Relaxed structures from a DFT study of Bi at the coincidence interface of Mo(001) with TiN(001)

They can include metastable forms and reference structures, such as a clean host or a free molecule. Learned potentials proposed many of the starting structures, and made any amorphous part.

A periodic cell (1 Bi and 127 Mo atoms), relaxed in r2SCAN:
128
Lattice="12.6031 0 0 0 12.6031 0 0 0 12.6031" pbc="T T T"
Bi -0.001 0.001 0
Mo 3.164 0 0.001
Mo 6.301 0.001 0
Mo 3.164 3.166 -0.001
Mo 6.3 3.152 0
Mo 9.436 3.167 0
Mo 12.602 3.164 0
Mo 0 6.302 0
Mo 3.151 6.302 0
Mo 6.301 6.302 0
Mo 9.451 6.303 0
Mo 0.001 9.44 -0.001
Mo 3.167 9.437 -0.001
Mo 9.438 9.438 0
Mo 6.302 9.452 -0.001
Mo 1.628 1.629 1.629
Mo 4.736 1.578 1.576
Mo 7.865 1.578 1.577
Mo 10.973 1.632 1.629
Mo 1.577 4.737 1.576
Mo 4.726 4.728 1.577
Mo 7.876 4.727 1.576
Mo 11.027 4.739 1.576
Mo 1.576 7.867 1.576
Mo 4.726 7.877 1.576
Mo 7.877 7.878 1.576
Mo 11.026 7.868 1.577
Mo 1.631 10.975 1.628
Mo 4.738 11.028 1.575
Mo 7.866 11.027 1.577
Mo 10.973 10.975 1.63
Mo 0 0.001 3.164
Mo 3.166 0.001 3.166
Mo 6.301 0.001 3.151
Mo 9.436 0.001 3.165
Mo -0.001 3.167 3.165
Mo 3.154 3.156 3.154
Mo 6.301 3.152 3.151
Mo 9.447 3.157 3.156
Mo 0 6.303 3.151
Mo 3.151 6.303 3.15
Mo 6.301 6.303 3.155
Mo 9.453 6.303 3.151
Mo 0 9.438 3.165
Mo 3.155 9.449 3.154
Mo 9.448 9.45 3.155
Mo 6.301 9.453 3.15
Mo 1.576 1.578 4.736
Mo 4.726 1.577 4.726
Mo 7.876 1.577 4.726
Mo 11.026 1.578 4.737
Mo 1.576 4.728 4.726
Mo 4.728 4.73 4.729
Mo 7.873 4.73 4.729
Mo 11.026 4.728 4.726
Mo 1.577 7.878 4.726
Mo 4.729 7.875 4.729
Mo 7.874 7.875 4.729
Mo 11.027 7.877 4.726
Mo 1.577 11.027 4.737
Mo 4.726 11.027 4.726
Mo 7.877 11.029 4.726
Mo 11.027 11.027 4.737
Mo 0 0.001 6.301
Mo 3.15 0 6.302
Mo 6.301 0.001 6.301
Mo 9.452 0.001 6.301
Mo -0.001 3.152 6.301
Mo 3.15 3.151 6.301
Mo 6.301 3.157 6.302
Mo 9.452 3.152 6.302
Mo 0 6.302 6.301
Mo 3.156 6.302 6.301
Mo 6.301 6.302 6.301
Mo 9.446 6.302 6.301
Mo 6.302 9.447 6.301
Mo 0 9.452 6.301
Mo 3.151 9.453 6.301
Mo 9.452 9.453 6.301
Mo 1.576 1.577 7.865
Mo 4.726 1.576 7.876
Mo 7.876 1.577 7.877
Mo 11.026 1.577 7.865
Mo 1.575 4.727 7.877
Mo 4.728 4.729 7.874
Mo 7.873 4.729 7.873
Mo 11.026 4.726 7.876
Mo 1.576 7.876 7.877
Mo 4.73 7.874 7.874
Mo 7.874 7.874 7.873
Mo 11.027 7.877 7.876
Mo 1.576 11.026 7.866
Mo 4.726 11.027 7.876
Mo 7.877 11.027 7.877
Mo 11.026 11.027 7.866
Mo -0.001 0 9.438
Mo 3.166 -0.001 9.437
Mo 9.437 0.001 9.436
Mo -0.001 3.166 9.438
Mo 3.155 3.154 9.448
Mo 9.448 3.155 9.448
Mo 6.301 6.302 9.447
Mo 0 9.437 9.437
Mo 3.155 9.447 9.447
Mo 9.448 9.448 9.448
Mo 6.301 0.001 9.452
Mo 6.301 3.151 9.453
Mo -0.001 6.302 9.452
Mo 3.15 6.301 9.452
Mo 9.451 6.301 9.452
Mo 6.302 9.452 9.451
Mo 1.629 1.629 10.972
Mo 4.736 1.577 11.026
Mo 7.865 1.576 11.027
Mo 10.972 1.629 10.975
Mo 1.577 4.737 11.026
Mo 4.726 4.726 11.027
Mo 7.876 4.727 11.026
Mo 11.027 4.737 11.027
Mo 1.576 7.866 11.026
Mo 4.727 7.877 11.027
Mo 7.877 7.876 11.026
Mo 11.026 7.867 11.027
Mo 1.629 10.973 10.974
Mo 4.737 11.026 11.025
Mo 7.866 11.026 11.026
Mo 10.974 10.975 10.974
Mo 9.438 0.001 12.602

A periodic cell (1 Bi and 128 Mo atoms), relaxed in r2SCAN:
129
Lattice="12.6031 0 0 0 12.6031 0 0 0 12.6031" pbc="T T T"
Mo 3.161 0 0.003
Mo 6.325 2.991 0.001
Mo 0.029 3.135 0.001
Mo 3.175 3.148 0.004
Mo 9.509 3.09 0.002
Bi 6.944 5.657 0.007
Mo 0.003 6.292 0.002
Mo 3.006 6.259 0.005
Mo 9.611 6.277 0.001
Mo -0.001 9.441 0.002
Mo 9.451 9.427 0.001
Mo 3.144 9.458 0.003
Mo 6.34 9.596 0.001
Mo 0.014 12.588 0.002
Mo 6.31 12.598 0.002
Mo 9.467 12.572 0.002
Mo 7.914 1.524 1.591
Mo 11.062 1.539 1.575
Mo 1.598 1.568 1.575
Mo 4.739 1.563 1.584
Mo 1.57 4.697 1.592
Mo 4.719 4.728 1.616
Mo 11.079 4.688 1.59
Mo 1.546 7.884 1.602
Mo 7.873 7.884 1.615
Mo 11.04 7.863 1.583
Mo 1.571 11.033 1.569
Mo 7.907 11.033 1.59
Mo 11.036 11.004 1.577
Mo 4.72 11.057 1.601
Mo 8.103 4.504 1.944
Mo 4.535 8.069 2.036
Mo 3.159 0.021 3.156
Mo 6.314 -0.001 3.158
Mo 9.554 3.05 3.235
Mo 0.037 3.13 3.156
Mo 3.176 3.147 3.153
Mo 6.302 3.099 3.195
Mo 0.002 6.289 3.159
Mo 3.093 6.256 3.219
Mo 6.308 6.297 3.211
Mo 9.506 6.3 3.196
Mo 9.458 9.427 3.152
Mo 12.581 9.444 3.156
Mo 6.348 9.511 3.216
Mo 3.047 9.557 3.249
Mo 0.012 12.591 3.152
Mo 9.473 12.567 3.156
Mo 7.895 1.541 4.745
Mo 11.064 1.539 4.736
Mo 1.593 1.569 4.729
Mo 4.737 1.569 4.729
Mo 1.585 4.706 4.735
Mo 4.742 4.714 4.745
Mo 11.06 4.708 4.746
Mo 7.888 7.861 4.745
Mo 11.032 7.866 4.729
Mo 1.555 11.046 4.742
Mo 7.897 11.017 4.734
Mo 11.033 11.011 4.73
Mo 7.901 4.701 4.784
Mo 1.561 7.872 4.752
Mo 4.731 7.871 4.806
Mo 4.732 11.043 4.751
Mo 3.158 0.01 6.303
Mo 0.03 3.136 6.303
Mo 3.167 3.14 6.304
Mo 6.316 3.13 6.303
Mo 9.485 3.117 6.303
Mo 0.01 6.289 6.304
Mo 3.145 6.285 6.305
Mo 6.316 6.287 6.304
Mo 9.473 6.286 6.303
Mo 9.463 9.435 6.303
Mo 12.591 9.445 6.304
Mo 3.139 9.464 6.305
Mo 6.319 9.458 6.303
Mo 0.007 12.594 6.303
Mo 6.314 12.594 6.304
Mo 9.465 12.573 6.303
Mo 7.901 4.701 7.824
Mo 4.732 7.871 7.799
Mo 7.895 1.541 7.862
Mo 11.063 1.538 7.87
Mo 1.592 1.568 7.876
Mo 4.736 1.569 7.879
Mo 1.586 4.705 7.873
Mo 4.741 4.714 7.862
Mo 11.06 4.706 7.862
Mo 1.56 7.87 7.856
Mo 7.888 7.861 7.862
Mo 11.032 7.865 7.878
Mo 1.554 11.047 7.864
Mo 4.731 11.043 7.857
Mo 7.897 11.016 7.872
Mo 11.032 11.011 7.878
Mo 0.035 3.129 9.449
Mo 6.301 3.097 9.412
Mo 9.55 3.05 9.373
Mo -0.001 6.288 9.449
Mo 3.09 6.256 9.39
Mo 6.306 6.293 9.399
Mo 9.503 6.3 9.411
Mo 6.347 9.511 9.388
Mo 3.043 9.558 9.359
Mo 6.312 12.602 9.449
Mo 9.473 12.566 9.45
Mo 3.157 0.022 9.451
Mo 3.174 3.146 9.455
Mo 9.456 9.427 9.454
Mo 12.58 9.443 9.45
Mo 0.011 12.59 9.456
Mo 4.532 8.072 10.564
Mo 8.094 4.504 10.666
Mo 7.913 1.524 11.017
Mo 11.062 1.54 11.03
Mo 1.598 1.567 11.031
Mo 4.738 1.562 11.023
Mo 1.569 4.697 11.017
Mo 4.718 4.727 10.993
Mo 11.077 4.687 11.016
Mo 1.546 7.884 11.008
Mo 7.872 7.882 10.992
Mo 11.038 7.862 11.022
Mo 1.569 11.033 11.039
Mo 7.905 11.033 11.016
Mo 11.033 11.004 11.031
Mo 4.716 11.057 11.006
Mo 5.228 7.375 12.599

A periodic cell (1 Bi, 73 Mo, 36 N and 36 Ti atoms), relaxed in r2SCAN with the first 26 atoms held:
146
Lattice="6.3013 6.3013 0 -6.3013 6.3013 0 -0.3913 -0.3913 23.6406" pbc="T T T"
Ti 0.128 2.231 19.224
N -2.032 6.373 19.151
Ti 2.118 4.221 19.257
N -4.114 4.291 19.339
Ti 0.077 6.375 19.267
Ti -2.03 8.482 19.267
Ti 2.101 8.51 19.252
Ti 0.106 10.506 19.252
Ti -2.035 4.213 19.351
N 0.045 4.298 19.352
N 4.235 4.281 19.358
N 2.178 6.338 19.358
Ti -4.191 6.37 19.351
Ti 4.269 6.372 19.354
N 0.043 8.448 19.354
N -4.107 8.45 19.352
N 0.029 0.049 19.465
N -2.054 2.132 19.465
Mo -3.588 4.816 21.495
Mo -0.289 4.812 21.5
Mo 2.977 5.08 21.509
Mo -3.592 8.115 21.5
Mo -0.277 8.128 21.508
Mo -0.518 1.585 21.584
Mo 3.044 7.966 21.555
Mo -0.438 11.449 21.555
Mo -3.083 5.321 0.949
Mo 0.058 5.324 0.939
Mo 3.198 5.299 0.949
Mo -3.078 8.462 0.94
Mo 0.073 2.175 0.964
Mo 0.052 8.455 0.952
Mo 3.193 8.473 0.96
Mo 0.07 11.598 0.96
Mo -1.515 3.749 2.483
Mo 1.64 3.741 2.473
Mo -4.655 6.889 2.483
Mo -1.512 6.891 2.457
Mo 1.63 6.887 2.477
Mo 4.785 6.887 2.528
Mo -1.515 10.033 2.477
Mo 1.636 10.039 2.483
Mo 0.066 2.169 4.077
Mo -3.086 5.318 4.082
Mo 0.064 5.327 4.065
Mo 3.212 5.313 4.083
Mo -3.076 8.467 4.066
Mo 0.063 8.467 4.112
Mo 3.205 8.468 4.071
Mo 0.065 11.608 4.071
Mo -1.514 3.747 5.603
Mo 1.647 3.748 5.602
Mo -4.655 6.889 5.603
Mo -1.506 6.896 5.619
Mo 1.641 6.895 5.622
Mo 4.788 6.888 5.615
Mo -1.507 10.043 5.622
Mo 1.639 10.042 5.623
Mo 0.07 2.171 7.149
Mo -3.08 5.322 7.197
Mo 0.069 5.335 7.191
Mo 3.218 5.318 7.191
Mo -3.066 8.471 7.193
Mo 3.207 8.471 7.181
Mo 0.069 11.609 7.181
Mo 0.068 8.469 7.263
Mo -1.421 3.674 8.667
Mo 1.565 3.664 8.674
Mo -1.587 6.815 8.746
Mo 1.724 6.805 8.738
Mo -4.73 6.981 8.668
Mo 4.871 6.971 8.666
Mo -1.593 10.124 8.74
Mo 1.731 10.134 8.732
Mo 0.062 5.429 10.315
Mo -2.966 8.463 10.321
Mo 3.146 8.46 10.262
Mo 0.056 11.546 10.268
Bi 0.089 8.486 10.376
Mo 0.076 2.173 10.588
Mo -2.194 4.399 11.021
Mo 2.297 4.4 11.026
Mo -4.008 6.214 11.023
Mo 4.111 6.214 11.033
Ti 0.054 0.062 12.94
Ti -2.043 2.158 12.938
N 0.05 2.154 12.884
N 0.055 6.373 12.948
N -2.033 8.46 12.942
Ti 2.143 2.16 12.954
Ti -4.22 4.184 13.019
Ti 0.056 4.247 12.951
N -2.045 4.256 13.029
N 2.153 4.257 13.041
N -4.15 6.36 13.031
Ti -1.976 6.429 13.006
Ti 2.087 6.43 13.015
N 4.258 6.362 13.042
N 2.134 8.457 13.006
Ti -1.975 10.492 13.014
N 0.052 10.54 13.003
Ti 0.05 8.455 13.146
Ti -2.043 4.25 15.046
Ti -4.155 6.362 15.046
N 0.054 0.062 15.086
N -2.041 2.158 15.085
Ti 0.053 2.158 15.113
N 2.151 2.157 15.072
N -4.143 4.262 15.092
N 0.053 4.255 15.072
Ti 2.152 4.255 15.067
N 4.256 4.262 15.09
Ti 0.059 6.339 15.111
N -2.048 6.357 15.06
N 2.158 6.36 15.091
Ti 4.261 6.364 15.065
Ti -2.065 8.465 15.11
N 0.057 8.462 15.14
Ti 2.176 8.461 15.141
Ti 0.056 10.581 15.14
N 0.056 2.161 17.185
N -2.043 4.247 17.212
Ti -4.117 4.287 17.214
Ti 0.036 4.272 17.211
N 2.156 4.26 17.19
Ti 4.252 4.297 17.229
Ti -2.058 6.347 17.204
N -4.159 6.362 17.213
N 0.064 6.355 17.212
Ti 2.193 6.356 17.229
N 4.265 6.369 17.231
Ti -4.133 8.442 17.21
Ti 0.041 8.446 17.177
N -2.049 8.47 17.211
N 2.166 8.461 17.218
N 0.056 10.571 17.218
Ti 0.038 0.068 17.265
Ti -2.036 2.141 17.265
Mo -1.91 6.495 22.92
Mo 1.243 3.347 22.967
Mo -1.907 3.371 23.005
Mo -5.034 6.497 23.004
Mo 1.22 6.5 22.965
Mo -1.905 9.626 22.966
Mo 1.233 9.636 22.976
Mo 4.384 6.487 23.153

A periodic cell (1 Bi, 73 Mo, 36 N and 36 Ti atoms), relaxed in r2SCAN with the first 26 atoms held:
146
Lattice="6.3013 6.3013 0 -6.3013 6.3013 0 -0.3913 -0.3913 23.6406" pbc="T T T"
Ti 0.128 2.231 19.224
N -2.032 6.373 19.151
Ti 2.118 4.221 19.257
N -4.114 4.291 19.339
Ti 0.077 6.375 19.267
Ti -2.03 8.482 19.267
Ti 2.101 8.51 19.252
Ti 0.106 10.506 19.252
Ti -2.035 4.213 19.351
N 0.045 4.298 19.352
N 4.235 4.281 19.358
N 2.178 6.338 19.358
Ti -4.191 6.37 19.351
Ti 4.269 6.372 19.354
N 0.043 8.448 19.354
N -4.107 8.45 19.352
N 0.029 0.049 19.465
N -2.054 2.132 19.465
Mo -3.588 4.816 21.495
Mo -0.289 4.812 21.5
Mo 2.977 5.08 21.509
Mo -3.592 8.115 21.5
Mo -0.277 8.128 21.508
Mo -0.518 1.585 21.584
Mo 3.044 7.966 21.555
Mo -0.438 11.449 21.555
Mo 0.068 2.156 0.971
Mo -3.089 5.303 0.956
Mo 0.054 5.309 0.955
Mo 3.195 5.281 0.957
Mo -3.081 8.444 0.953
Mo 0.047 8.438 0.953
Mo 3.189 8.455 0.975
Mo 0.065 11.58 0.974
Mo -1.522 3.722 2.495
Mo 1.633 3.714 2.486
Mo -4.664 6.863 2.499
Mo -1.519 6.866 2.476
Mo 1.625 6.864 2.491
Mo 4.781 6.863 2.547
Mo -1.521 10.009 2.498
Mo 1.628 10.015 2.507
Mo 0.056 2.137 4.079
Mo -3.097 5.286 4.09
Mo 0.055 5.289 4.1
Mo 3.205 5.282 4.091
Mo -3.09 8.436 4.095
Mo 0.054 8.433 4.098
Mo 3.199 8.436 4.104
Mo 0.055 11.577 4.104
Mo -1.53 3.709 5.614
Mo 1.641 3.71 5.612
Mo -4.672 6.845 5.627
Mo 4.778 6.845 5.643
Mo -1.52 6.852 5.633
Mo 1.63 6.85 5.634
Mo -1.519 10.01 5.658
Mo 1.629 10.007 5.661
Mo 0.055 2.111 7.148
Mo -3.11 5.279 7.224
Mo 0.056 5.281 7.214
Mo 3.222 5.277 7.222
Mo -3.065 8.43 7.228
Mo 0.053 8.422 7.204
Mo 3.175 8.43 7.228
Mo 0.056 11.533 7.25
Mo -1.462 3.54 8.673
Mo 1.574 3.54 8.673
Mo -1.688 6.78 8.725
Mo 1.801 6.778 8.721
Mo -4.793 6.962 8.726
Mo 4.906 6.963 8.731
Mo -1.577 10.071 8.842
Mo 1.689 10.072 8.841
Mo 0.059 8.408 9.992
Bi 0.057 5.41 10.364
Mo 0.052 2.031 10.509
Mo 0.058 11.158 10.656
Mo 2.709 8.446 10.763
Mo -2.606 8.452 10.752
Mo -2.344 4.302 10.998
Mo 2.463 4.309 10.997
Mo -4.027 6.237 11.008
Mo 4.141 6.245 11.017
Ti 0.061 8.493 12.669
N 0.056 2.172 12.886
N -2.051 8.461 12.875
N 2.17 8.46 12.892
N 0.057 10.588 12.868
Ti 0.058 0.124 12.989
Ti -1.974 2.171 12.999
Ti 2.089 2.174 13.001
Ti -4.2 4.22 13.035
N -2.046 4.275 13.027
Ti 0.062 4.26 12.985
N 2.164 4.276 13.034
N -4.148 6.367 13.035
Ti -1.965 6.404 13.032
N 0.061 6.41 13.041
Ti 2.088 6.403 13.044
N 4.266 6.368 13.049
Ti -1.987 10.523 13.032
N 0.058 0.061 15.1
N -2.05 2.168 15.097
Ti 0.058 2.171 15.127
N -4.135 4.271 15.089
Ti -2.034 4.262 15.057
N 0.057 4.274 15.084
Ti 2.151 4.265 15.075
N 4.255 4.272 15.09
Ti -4.155 6.37 15.062
N -2.048 6.368 15.062
Ti 0.063 6.402 15.117
N 2.166 6.37 15.092
Ti 4.27 6.374 15.081
N -4.132 8.468 15.084
Ti -2.017 8.472 15.052
N 0.06 8.481 15.055
Ti 2.135 8.471 15.075
Ti 0.058 10.553 15.096
N 0.056 2.164 17.195
Ti -4.125 4.283 17.193
N -2.043 4.253 17.212
Ti 0.039 4.279 17.215
N 2.159 4.266 17.189
Ti 4.26 4.293 17.208
N -4.155 6.365 17.215
Ti -2.051 6.359 17.197
N 0.065 6.37 17.213
Ti 2.188 6.368 17.216
N 4.264 6.371 17.235
Ti -4.125 8.449 17.202
N -2.041 8.475 17.19
Ti 0.046 8.46 17.214
N 2.161 8.468 17.192
N 0.059 10.571 17.194
Ti 0.041 0.063 17.255
Ti -2.044 2.148 17.251
Mo -1.913 6.485 22.929
Mo 1.24 3.338 22.973
Mo -1.909 3.363 23.012
Mo -5.037 6.49 23.013
Mo 1.221 6.491 22.97
Mo -1.907 9.62 22.974
Mo 1.232 9.629 22.984
Mo 4.383 6.48 23.163

A periodic cell (1 Bi, 73 Mo, 36 N and 36 Ti atoms), relaxed in r2SCAN with the first 26 atoms held:
146
Lattice="6.3013 6.3013 0 -6.3013 6.3013 0 -0.3913 -0.3913 23.6406" pbc="T T T"
Ti 0.128 2.231 19.224
N -2.032 6.373 19.151
Ti 2.118 4.221 19.257
N -4.114 4.291 19.339
Ti 0.077 6.375 19.267
Ti -2.03 8.482 19.267
Ti 2.101 8.51 19.252
Ti 0.106 10.506 19.252
Ti -2.035 4.213 19.351
N 0.045 4.298 19.352
N 4.235 4.281 19.358
N 2.178 6.338 19.358
Ti -4.191 6.37 19.351
Ti 4.269 6.372 19.354
N 0.043 8.448 19.354
N -4.107 8.45 19.352
N 0.029 0.049 19.465
N -2.054 2.132 19.465
Mo -3.588 4.816 21.495
Mo -0.289 4.812 21.5
Mo 2.977 5.08 21.509
Mo -3.592 8.115 21.5
Mo -0.277 8.128 21.508
Mo -0.518 1.585 21.584
Mo 3.044 7.966 21.555
Mo -0.438 11.449 21.555
Mo 0.084 2.171 0.97
Mo -3.072 5.319 0.955
Mo 0.067 5.322 0.953
Mo 3.208 5.294 0.958
Mo -3.067 8.458 0.955
Mo 0.062 8.452 0.953
Mo 3.203 8.47 0.977
Mo 0.078 11.595 0.975
Mo -1.5 3.744 2.495
Mo 1.653 3.735 2.491
Mo -4.643 6.885 2.5
Mo -1.5 6.887 2.482
Mo 1.644 6.883 2.491
Mo 4.802 6.883 2.542
Mo -1.501 10.029 2.5
Mo 1.65 10.036 2.501
Mo 0.081 2.161 4.078
Mo -3.071 5.312 4.09
Mo 0.079 5.316 4.096
Mo 3.228 5.306 4.09
Mo -3.064 8.46 4.097
Mo 0.078 8.459 4.099
Mo 3.224 8.462 4.109
Mo 0.08 11.604 4.104
Mo -1.495 3.745 5.614
Mo 1.669 3.735 5.626
Mo -4.633 6.884 5.627
Mo 1.666 6.886 5.634
Mo 4.804 6.874 5.63
Mo 1.663 10.034 5.638
Mo -1.493 6.886 5.656
Mo -1.494 10.037 5.658
Mo 0.104 2.161 7.148
Mo -3.062 5.329 7.221
Mo 0.086 5.341 7.23
Mo 3.236 5.292 7.219
Mo -3.017 8.462 7.25
Mo 0.089 8.459 7.205
Mo 3.234 8.46 7.212
Mo 0.086 11.581 7.229
Mo 1.555 3.614 8.727
Mo -1.325 3.675 8.674
Mo 1.739 6.715 8.72
Mo 4.98 6.944 8.678
Mo -4.746 7.009 8.726
Mo 1.745 10.213 8.724
Mo -1.554 6.83 8.847
Mo -1.558 10.095 8.846
Mo 0.115 8.466 9.989
Bi 3.105 8.459 10.365
Mo 0.179 2.16 10.511
Mo -2.651 8.465 10.649
Mo 0.078 5.813 10.766
Mo 0.072 11.114 10.765
Mo 2.279 4.384 11.01
Mo -2.085 4.557 10.998
Mo 4.218 6.063 11.006
Mo -4.025 6.237 11.008
Ti 0.033 8.464 12.675
N 0.042 2.159 12.888
N 0.061 6.352 12.88
N -2.066 8.463 12.85
N 0.059 10.574 12.894
Ti 0.047 0.13 13.001
Ti -2.044 2.161 12.98
Ti 2.096 2.163 12.991
Ti -4.183 4.187 13.044
Ti 0.05 4.191 13.002
N -2.054 4.266 13.028
N 2.155 4.258 13.045
N -4.148 6.367 13.036
Ti -2.001 6.419 13.023
Ti 2.122 6.436 13.044
N 4.248 6.359 13.041
Ti -2.002 10.509 13.033
N 2.118 8.46 13.057
N 0.051 0.053 15.099
N -2.054 2.161 15.097
Ti 0.051 2.162 15.126
N 2.159 2.16 15.086
Ti -2.047 4.25 15.058
N -4.148 4.268 15.091
N 0.049 4.272 15.085
Ti 2.147 4.252 15.08
N 4.253 4.271 15.091
Ti -4.155 6.369 15.062
N -2.051 6.355 15.061
Ti 0.055 6.385 15.052
N 2.154 6.36 15.092
Ti 4.257 6.372 15.078
Ti -2.031 8.467 15.072
N 0.042 8.464 15.055
Ti 2.118 8.464 15.138
Ti 0.053 10.541 15.075
N 0.053 2.161 17.195
N -2.048 4.25 17.212
Ti -4.129 4.283 17.199
Ti 0.033 4.28 17.202
N 2.155 4.262 17.193
Ti 4.257 4.288 17.21
N -4.159 6.362 17.216
Ti -2.053 6.357 17.192
N 0.062 6.364 17.19
Ti 2.182 6.363 17.217
N 4.259 6.368 17.231
Ti -4.128 8.442 17.205
N -2.046 8.471 17.191
Ti 0.036 8.451 17.213
N 2.155 8.464 17.217
N 0.055 10.565 17.192
Ti 0.035 0.06 17.251
Ti -2.043 2.144 17.266
Mo -1.906 6.493 22.933
Mo 1.25 3.346 22.976
Mo -1.902 3.369 23.012
Mo -5.031 6.497 23.013
Mo 1.225 6.498 22.972
Mo -1.899 9.628 22.976
Mo 1.239 9.637 22.984
Mo 4.387 6.487 23.161

A periodic cell (1 Bi, 73 Mo, 36 N and 36 Ti atoms), relaxed in r2SCAN with the first 26 atoms held:
146
Lattice="6.3013 6.3013 0 -6.3013 6.3013 0 -0.3913 -0.3913 23.6406" pbc="T T T"
Ti 0.128 2.231 19.224
N -2.032 6.373 19.151
Ti 2.118 4.221 19.257
N -4.114 4.291 19.339
Ti 0.077 6.375 19.267
Ti -2.03 8.482 19.267
Ti 2.101 8.51 19.252
Ti 0.106 10.506 19.252
Ti -2.035 4.213 19.351
N 0.045 4.298 19.352
N 4.235 4.281 19.358
N 2.178 6.338 19.358
Ti -4.191 6.37 19.351
Ti 4.269 6.372 19.354
N 0.043 8.448 19.354
N -4.107 8.45 19.352
N 0.029 0.049 19.465
N -2.054 2.132 19.465
Mo -3.588 4.816 21.495
Mo -0.289 4.812 21.5
Mo 2.977 5.08 21.509
Mo -3.592 8.115 21.5
Mo -0.277 8.128 21.508
Mo -0.518 1.585 21.584
Mo 3.044 7.966 21.555
Mo -0.438 11.449 21.555
Mo 0.07 2.172 0.976
Mo -3.086 5.318 0.96
Mo 0.055 5.324 0.955
Mo 3.195 5.297 0.963
Mo -3.078 8.459 0.956
Mo 0.049 8.454 0.956
Mo 3.191 8.47 0.978
Mo 0.066 11.595 0.978
Mo -1.518 3.744 2.497
Mo 1.635 3.738 2.487
Mo -4.661 6.886 2.496
Mo -1.515 6.888 2.481
Mo 1.626 6.886 2.498
Mo 4.782 6.885 2.542
Mo -1.517 10.029 2.498
Mo 1.632 10.035 2.508
Mo 0.059 2.162 4.093
Mo -3.091 5.312 4.104
Mo 0.058 5.319 4.096
Mo 3.208 5.309 4.106
Mo -3.085 8.462 4.096
Mo 0.057 8.461 4.104
Mo 3.201 8.463 4.104
Mo 0.059 11.605 4.104
Mo -1.521 3.74 5.617
Mo 1.64 3.742 5.612
Mo -4.664 6.882 5.616
Mo 4.778 6.881 5.633
Mo -1.516 6.888 5.66
Mo 1.636 6.888 5.661
Mo -1.515 10.038 5.662
Mo 1.632 10.036 5.666
Mo 0.061 2.163 7.157
Mo -3.089 5.313 7.23
Mo 3.212 5.312 7.229
Mo 0.061 5.358 7.237
Mo -3.044 8.463 7.237
Mo 0.058 8.461 7.228
Mo 3.165 8.463 7.238
Mo 0.06 11.569 7.238
Mo -1.481 3.707 8.624
Mo 1.609 3.708 8.619
Mo -4.696 6.92 8.623
Mo 4.819 6.92 8.631
Mo -1.587 6.816 8.836
Mo 1.706 6.816 8.827
Mo -1.588 10.11 8.829
Mo 1.709 10.11 8.831
Mo 0.061 8.464 10.06
Bi 0.068 2.169 10.464
Mo 0.066 5.778 10.656
Mo -2.634 8.468 10.652
Mo 2.739 8.458 10.659
Mo 0.056 11.14 10.662
Mo -2.193 4.404 10.977
Mo 2.305 4.409 10.982
Mo -4.003 6.211 10.978
Mo 4.116 6.214 10.986
Ti 0.06 8.463 12.641
N -2.059 8.462 12.848
N 0.058 6.346 12.851
N 2.174 8.459 12.868
N 0.055 10.577 12.869
Ti 0.057 0.119 13.018
Ti -1.985 2.16 13.018
Ti 2.096 2.162 13.02
Ti -4.2 4.203 13.016
Ti 0.058 4.199 13.02
N -2.049 4.266 13.016
N 2.164 4.267 13.027
N -4.139 6.356 13.017
Ti -1.986 6.418 13.001
Ti 2.104 6.417 13.017
N 4.253 6.356 13.03
Ti -1.988 10.507 13.016
N 0.051 2.155 13.112
N -2.046 6.359 15.046
Ti 0.06 6.387 15.05
Ti -2.017 8.465 15.05
N 0.059 8.463 15.032
N -2.058 2.16 15.112
N -4.14 4.264 15.077
Ti -2.04 4.255 15.05
N 0.055 4.277 15.098
Ti 2.153 4.256 15.07
N 4.258 4.265 15.078
N -6.244 6.347 15.112
Ti -4.15 6.364 15.051
N 2.162 6.362 15.078
Ti 4.265 6.366 15.07
N -4.128 8.46 15.098
Ti 2.131 8.464 15.076
Ti 0.058 10.536 15.075
Ti 0.057 2.161 15.186
N 0.056 2.16 17.226
Ti -4.127 4.278 17.189
N -2.046 4.25 17.214
Ti 0.038 4.289 17.207
N 2.159 4.263 17.192
Ti 4.26 4.288 17.208
N -4.154 6.36 17.215
Ti -2.051 6.354 17.191
N 0.065 6.367 17.184
Ti 2.184 6.364 17.207
N 4.261 6.366 17.233
Ti -4.116 8.442 17.206
Ti 0.045 8.449 17.206
N -2.038 8.47 17.184
N 2.157 8.463 17.188
N 0.059 10.561 17.187
Ti 0.041 0.051 17.257
Ti -2.053 2.144 17.257
Mo -1.911 6.494 22.931
Mo 1.243 3.346 22.974
Mo -1.908 3.369 23.012
Mo -5.036 6.498 23.012
Mo 1.223 6.499 22.975
Mo -1.906 9.628 22.975
Mo 1.233 9.637 22.985
Mo 4.384 6.488 23.16
